Crystal & Space group & System & Method & Remark & Result \\
\hline
Si3N4 on the polar faces of GaN & - & N atom (bonded to 3 Si at 1.74 to 1.78 Å; 2.9 Å from the defect's centre; 4.2 Å into the amorphous Si3N4 from the interface at the Ga face (0001) of GaN) at an N vacancy (charge 0; spin moment 1 μB; 5.1 Å into the amorphous Si3N4 from the interface at the Ga face (0001) of GaN) in a stack & PBEsol ΔSCF on HSE06 geometries & atoms' shifts narrowly missed their lab check; one small model of the interface; the mean of any spin-split line; includes a wider rearrangement of the stack; atoms move off their sites & N 1s BE shift vs. the same atom without the defect -0.01 eV \\
clean Rh(111) surface & - & N atom (bonded to N, and to Rh of the surface) of intact adsorbed N2, adsorbate coverage of 1.01 per nm² & r2SCAN ΔSCF on r2SCAN+rVV10 geometries & not checked against measurements & N 1s XPS chemical shift referenced to N bonded to N in gas-phase N$_{2}$, with the work function of the surface without adsorbate added -4.20 eV; initial-state contribution to the N 1s core-level shift relative to N bonded to N in gas-phase N$_{2}$ (work function of the adsorbate-free surface added) 1.15 eV; core-hole relaxation part of the work-function-corrected ΔE$_{B}$(N 1s) w.r.t. N bound to a neighbouring N in gas-phase N$_{2}$ (adsorbate-free surface's φ added) -5.35 eV \\
(001)-oriented monoclinic HfO$_{2}$ after surface hydroxylation (7.6 × 10¹⁴ OH/cm² in bridging sites) & - & N atom (in C6H17HfN2O; bonded to 2 C and Hf; one of 2 alike) of the adsorbed product of the step O-Hf(NEtMe)3* + H2O → O-Hf(NEtMe)2(OH)* + HNEtMe (earlier: Hf(NEtMe)4 binds at O-H and loses NEtMe as HNEtMe), adsorbate coverage of 0.95 per nm² & r2SCAN ΔSCF on r2SCAN+rVV10 geometries & not checked against measurements; the product may have lower forms & N 1s core-electron binding energy (CEBE) relative to that of N with 2 C and one Hf as bonded neighbors in the free TEMAH molecule -0.50 eV; initial-state N 1s binding energy shift with respect to N bound to 2 C and Hf in gaseous TEMAH 0.28 eV; relaxation contribution to the N 1s chemical shift, referenced to N bonded to 2 C and one Hf in the free Hf(NEtMe)4 molecule -0.78 eV \\
bare (110) face of RuAl & - & N atom (in C8H24N4Ta; bonded to 2 C and Ta; N-C 1.45 to 1.46 Å, N-Ta 2.01 Å) of reacted Ta(NMe2)5 (split into C8H24N4Ta (on Al and Ru), C2H5N (on Al and Ru) and H (on Ru)), adsorbate coverage of 1.00 per nm² & RPBE ΔSCF on r2SCAN+rVV10 geometries & not checked against measurements; other products may be lower & N 1s core-electron binding energy shift ΔCEBE relative to the mean over non-equivalent N atoms with 2 C and Ta as bonded neighbours in Ta(NMe2)5 vapour, after adding the work function of the surface without the adsorbate 0.16 eV \\
(101)-oriented α-cristobalite SiO$_{2}$ with a single-silanol surface concentration of 4.9 × 10¹⁴ cm⁻² & - & N atom (in a molecule with no bond to the surface; bonded to 2 C and Hf; one of 4 alike) of intact adsorbed Hf(NEtMe)4, adsorbate coverage of 0.61 per nm² & r2SCAN ΔSCF on r2SCAN+rVV10 geometries & not checked against measurements; at best metastable, as a reacted form is lower & N 1s core-electron binding energy (CEBE) relative to that of N with 2 C and one Hf as bonded neighbors in the free TEMAH molecule 0.24 eV; initial-state N 1s binding energy shift with respect to N bound to 2 C and Hf in gaseous TEMAH 0.70 eV; relaxation contribution to the N 1s chemical shift, referenced to N bonded to 2 C and one Hf in the free Hf(NEtMe)4 molecule -0.46 eV \\
0.5 ML O(3-fold hollow)/Mo(110)-(2×1) & - & N atom (bonded to 2 C and Si, and to Mo of the surface; one of 2 alike) of intact adsorbed SiMe2(NMe2)2, adsorbate coverage of 0.89 per nm² & r2SCAN ΔSCF on r2SCAN+rVV10 geometries & not checked against measurements & work-function-corrected N 1s BE shift (adsorbate-free surface Φ added) relative to N bonded to 2 C and Si in gas-phase Me2Si(NMe2)2 0.05 eV; initial-state part of the N 1s shift (relative to N bonded to 2 C and Si in gaseous SiMe2(NMe2)2, after adding the adsorbate-free surface's work function) 2.62 eV; final-state (screening) part of the N 1s shift (relative to N bonded to 2 C and Si in gaseous SiMe2(NMe2)2, after adding the adsorbate-free surface's work function) -2.57 eV \\
bare Si(100), with buckled dimers (p(2×2)) & - & N atom (in C6H18N3Sn; bonded to 2 C and Sn) of reacted Sn(NMe2)4 (split into C6H18N3Sn (on Si) and C2H6N (on Si)), coverage 0.85 per nm² & r2SCAN ΔSCF on r2SCAN+rVV10 geometries & not checked against measurements; other products may be lower & N 1s core-level shift (CLS) referenced to N with 2 C and one Sn as bonded neighbors in the isolated Sn(NMe2)4 molecule -0.25 eV; N 1s BE shift (initial-state only, vs. N bound to 2 C and Sn in TDMASn gas) 1.10 eV; final-state (screening) part of the N 1s shift (relative to N bonded to 2 C and Sn in gaseous Sn(NMe2)4) -1.35 eV \\
hydroxylated bixbyite In2O3(111), with 3.4 bridging OH per nm² & - & N atom (in C6H18HfN3; bonded to 2 C and Hf; accepting an H bond from O; one of 3 alike) of the adsorbed product of the step O-H* + Hf(NMe2)4 → O-Hf(NMe2)3* + HNMe2, coverage 0.56 per nm² & HSE06 ΔSCF on r2SCAN+rVV10 geometries & not checked against measurements; the product may have lower forms & ΔE$_{B}$(N 1s) vs. N bonded to 2 C and 1 Hf in Hf(NMe2)4(g) -1.18 eV \\
adsorbate-free (111) surface of CoSi$_{2}$ with Si/Co/Si as its top three atomic layers & - & N atom (bonded to 2 C and Zr, and to Si of the surface; one of 3 alike) of intact adsorbed ZrCp(NMe2)3, adsorbate coverage of 0.91 per nm² & PBEsol ΔSCF on r2SCAN+rVV10 geometries & not checked against measurements & N 1s core-level shift with respect to N bound to 2 C and Zr in gaseous ZrCp(NMe2)3 after adding the adsorbate-free surface's work function 1.29 eV \\
amorphous InGaZnO$_{4}$ surface at a coverage of 6.9 OH per nm² & - & N atom (bonded to 2 C and Sn) of intact adsorbed Sn(NMe2)4, adsorbate coverage of 0.86 per nm² & r2SCAN ΔSCF on r2SCAN+rVV10 geometries & not checked against measurements; one small patch, and a learned potential made the glass; the surface is metastable, as it has a lower form; at best metastable, as a reacted form is lower & N 1s core-level shift (CLS) referenced to N with 2 C and one Sn as bonded neighbors in the isolated Sn(NMe2)4 molecule -0.33 eV; N 1s BE shift (initial-state only, vs. N bound to 2 C and Sn in TDMASn gas) 0.50 eV; final-state (screening) part of the N 1s shift (relative to N bonded to 2 C and Sn in gaseous Sn(NMe2)4) -0.83 eV \\
SiO$_{2}$ on polar GaN surfaces & - & N atom (bonded to 1 H at 1.01 Å and 3 Ga at 1.96 to 1.97 Å; bonded to the added H; 3.7 Å into the GaN from the interface at the Ga face (0001) of GaN) at interstitial H (charge +1; 4.7 Å into the GaN from the interface at the Ga face (0001) of GaN) in a stack & HSE06 ΔSCF & atoms' shifts narrowly missed their lab check; one small model of the interface & N 1s BE shift vs. the same atom without the defect 1.26 eV \\
Si$_{3}$N$_{4}$ on polar Al$_{0.25}$Ga$_{0.75}$N surfaces & - & N atom (bonded to 3 Si at 1.61 to 1.72 Å; 3.4 Å from the defect's centre; 5.6 Å into the amorphous Si3N4 from the interface at the N face (000-1) of Al0.25Ga0.75N) at an N vacancy (charge -1; 3.4 Å into the amorphous Si3N4 from the interface at the metal face (0001) of Al0.25Ga0.75N) in a stack & r2SCAN ΔSCF on HSE06 geometries & atoms' shifts narrowly missed their lab check; one small model of the interface; includes this model's interface dipole & N 1s BE shift (reference: mean line position inside defect-free Al$_{0.25}$Ga$_{0.75}$N) -0.42 eV \\
GaN & - & O atom occupying a N lattice site adjacent to a B atom occupying a Ga lattice site, charge +1, atom: N with 1 B at 1.53 Å and 3 Ga at 2.03 Å, 1.5 Å from the defect & HSE06 ΔSCF on r2SCAN geometries & such values missed their lab check & ΔBE(N 1s) vs. defect-free bulk 0.92 eV \\
Ru(0001)-p(2×2)-O (θ = 1/4, hcp sites) & - & N atom (bonded to 2 H and C, and to Ru of the surface; donating an H bond to O) of intact adsorbed BuNH2, adsorbate coverage of 0.99 per nm² & RPBE ΔSCF on r2SCAN+rVV10 geometries & not checked against measurements & core-level N 1s binding-energy shift (relative to N bonded to 2 H and C in gaseous BuNH2, after adding the adsorbate-free surface's work function) -0.05 eV \\
Ge & - & substitutional Sn dopant adjacent to a substitutional N dopant, at the measured lattice, charge -1, atom: N with 2 Ge at 1.91 Å and 1 Sn at 2.14 Å, part of the defect & r2SCAN ΔSCF & such values missed their lab check; one k-point can split like atoms by about 0.3 eV & N 1s XPS chemical shift vs. N on the Ge site (q = -1) -0.34 eV; N 1s initial-state CLS vs. N_Ge (q = -1) -0.30 eV; N 1s XPS shift due to final-state effects (referenced to nitrogen substituting for germanium in the -1 charge state) -0.04 eV \\
rutile SnO$_{2}$ & P4$_{2}$/mnm, #136 & interstitial H atom adjacent to a N atom occupying an O lattice site, charge 0, atom: N with 1 H at 1.03 Å, 3 Sn at 2.10 to 2.12 Å and 1 O at 2.69 Å, part of the defect & r2SCAN ΔSCF & such values missed their lab check & N 1s XPS chemical shift vs. N on the O site (q = -1) 2.25 eV; N 1s initial-state CLS vs. N_O (q = -1) 1.87 eV; N 1s XPS shift due to final-state effects (referenced to nitrogen substituting for oxygen in the -1 charge state) 0.38 eV \\
SiO$_{2}$/Si$_{3}$N$_{4}$ interface & - & N atom (bonded to 3 Si at 1.69 to 1.78 Å; 2.9 Å from the defect's centre; 6.5 Å into the amorphous Si3N4 from the interface) at an N vacancy (charge -1; 4.6 Å into the amorphous Si3N4 from the interface) in a stack & r2SCAN ΔSCF on HSE06 geometries & atoms' shifts narrowly missed their lab check; one small model of the interface & N 1s BE shift vs. the same atom without the defect -0.42 eV \\
AlN & - & Re atom occupying an Al lattice site, charge 0, atom: N with 4 Al at 1.91 to 1.95 Å and 1 Re at 2.58 Å, 2.6 Å from the defect & PBEsol ΔSCF on r2SCAN geometries & such values missed their lab check & ΔBE(N 1s) vs. defect-free bulk 0.39 eV \\
rutile GeO$_{2}$ & P4$_{2}$/mnm, #136 & N atom occupying an O lattice site adjacent to a N atom occupying an O lattice site, charge +2, atom: N with 1 N at 1.24 Å and 2 Ge at 1.87 to 2.12 Å, part of the defect & PBEsol ΔSCF on r2SCAN geometries & such values missed their lab check; less sure, as charge may have moved towards the hole & N 1s XPS chemical shift vs. N on the O site (q = -1) 4.24 eV \\
β-Si3N4(0001) with 6.0 NH2 and 6.0 NH per nm² & - & N atom (in C2H7GaN; bonded to 2 H and Ga; accepting 2 H bonds from N, donating an H bond to N) of the adsorbed product of the step N-GaEt2* + NH3 → N-GaEt(NH2)* + C2H6 (earlier: GaEt3 binds at N-H and loses Et as C2H6), coverage 0.67 per nm² & PBEsol ΔSCF on r2SCAN+rVV10 geometries & not checked against measurements; the product may have lower forms & N 1s BE shift from N with 3 bonded H neighbors in NH$_{3}$ vapor -4.21 eV \\
bare (100) face of TiN & - & N atom (bonded to 2 C and Zr, and to Ti of the surface; N-C 1.46 Å, N-Zr 2.20 Å, N-surface Ti 2.27 Å) of intact adsorbed ZrCp(NMe2)3, adsorbate coverage of 0.86 per nm² & PBEsol ΔSCF on r2SCAN+rVV10 geometries & not checked against measurements & N 1s core-level shift with respect to N bound to 2 C and Zr in gaseous ZrCp(NMe2)3 after adding the adsorbate-free surface's work function -0.86 eV \\
amorphous Al2O3 with 7.2 OH per nm² & - & N atom (bonded to 3 H, and to Al of the surface) of intact adsorbed NH3, coverage 0.90 per nm² & r2SCAN ΔSCF on r2SCAN+rVV10 geometries & not checked against measurements; one small patch, and a learned potential made the glass; the surface is metastable, as it has a lower form & N 1s BE shift from N with 3 bonded H neighbors in NH$_{3}$ vapor 1.20 eV; initial-state term of ΔE$_{B}$(N 1s) relative to N attached to 3 H in NH$_{3}$ gas 2.42 eV; final-state relaxation contribution to the N 1s chemical shift from nitrogen bonded to 3 hydrogen atoms in the free NH$_{3}$ molecule -1.22 eV \\
Si$_{4}$O$_{5}$N$_{2}$/Si(001) interface & - & N atom (bonded to 1 H at 1.03 Å and 3 Si at 1.80 to 1.83 Å; bonded to the added H; 1.9 Å into the amorphous Si4O5N2 from the interface) at interstitial H (charge +1; 1.7 Å into the amorphous Si4O5N2 from the interface) in a stack & PBEsol ΔSCF on HSE06 geometries & atoms' shifts narrowly missed their lab check; one small model of the interface & N 1s BE shift vs. the same atom without the defect 2.68 eV; initial-state part of the defect-induced N 1s BE shift (same atom, with vs. without the defect) 2.52 eV; final-state relaxation contribution to the N 1s BE shift vs. the same atom with no defect 0.16 eV \\
($\bar{1}$11)-oriented monoclinic ZrO$_{2}$ after surface hydroxylation (4.5 × 10¹⁴ OH/cm² in bridging sites) & - & N atom (in C6H4N3; bonded to N and C; accepting an H bond from O) of reacted benzotriazole (split into C6H4N3 (on Zr) and H (on O)), adsorbate coverage of 0.75 per nm² & HSE06 ΔSCF on r2SCAN+rVV10 geometries & not checked against measurements; other products may be lower & core-level N 1s binding-energy shift (relative to N bonded to N and C in gaseous benzotriazole) -1.14 eV \\
4H-SiC & - & Si monovacancy adjacent to a N atom occupying a C lattice site, 4H polytype, charge -3, on the Si site with 4 C at 1.88 to 1.89 Å and the C site with 4 Si at 1.88 to 1.90 Å, atom: N with 3 Si at 1.76 Å, part of the defect & HSE06 ΔSCF on r2SCAN geometries & such values missed their lab check & N 1s XPS chemical shift vs. N on the C site (q = +1) -3.15 eV \\
h-BN & - & N monovacancy, at the measured lattice, charge -1, atom: N with 3 B at 1.43 to 1.48 Å, 2.5 Å from the defect & HSE06 ΔSCF on r2SCAN geometries & such values missed their lab check & ΔBE(N 1s) vs. defect-free bulk -1.33 eV \\
(0001) Al$_{0.25}$Ga$_{0.75}$N capped with Al$_{2}$O$_{3}$ & - & N atom (bonded to 1 Al at 1.91 Å and 3 Ga at 1.94 to 1.97 Å; 3.2 Å from the defect's centre; 6.1 Å into the Al0.25Ga0.75N from the interface at the N face (000-1) of Al0.25Ga0.75N) at an N vacancy (charge +1; 6.1 Å into the Al0.25Ga0.75N from the interface at the N face (000-1) of Al0.25Ga0.75N) in a stack & PBEsol ΔSCF on HSE06 geometries & atoms' shifts narrowly missed their lab check; one small model of the interface; the glass has partly ordered & N 1s BE shift (reference: mean line position inside defect-free Al$_{0.25}$Ga$_{0.75}$N) 0.40 eV; N 1s initial-state shift with respect to the average binding energy in the interior of the Al$_{0.25}$Ga$_{0.75}$N without the defect 0.51 eV; screening part of ΔBE(N 1s) vs. avg. BE inside defect-free Al$_{0.25}$Ga$_{0.75}$N -0.11 eV \\